Simulation summary

zinc chromium fluoride ZnCrF6 in R-3; PET-OMat-S (machine-learned potential); softest optical mode frequency at q = 0 (negative if unstable) 101.8 cm⁻¹
A15 AlV3, ε_[110] = +0.75%, uniaxial; DFT-PBEsol; softest optical mode frequency at q = 0 (negative if unstable) 116.0 cm⁻¹
CF5NS2 in P-1; r²SCAN+D3(BJ); softest optical mode frequency at q = 0 (negative if unstable) 31.81 cm⁻¹
intermetallic Ca5Pd in P-62m; DFT-HSE06; softest optical mode frequency at q = 0 (negative if unstable) -47.12 cm⁻¹
ordered Cd0.75Zn0.25O in Pm; DFT-r2SCAN; softest optical mode frequency at q = 0 (negative if unstable) 46.69 cm⁻¹
hafnium sulfide Hf2S in P63/mmc, ε_[11-20] = +1.2%, uniaxial; DFT-HSE06; softest optical mode frequency at q = 0 (negative if unstable) 80.92 cm⁻¹
intermetallic SrAu2AlSn in Imm2; DFT-r2SCAN; softest optical mode frequency at q = 0 (negative if unstable) 29.83 cm⁻¹
rubidium lithium aluminum fluoride Rb2LiAlF6 in P-3m1, -3% isotropic strain within the (11-20) plane; DFT-HSE06; softest optical mode frequency at q = 0 (negative if unstable) 50.69 cm⁻¹